{"compound": "cubic ZnTe(110)/cubic LiZnN(110)", "method": "r2SCAN+rVV10", "work of separation [J/m²]": 0.78, "shortest distance across [Å]": 1.97, "interface dipole [eV]": 1.57}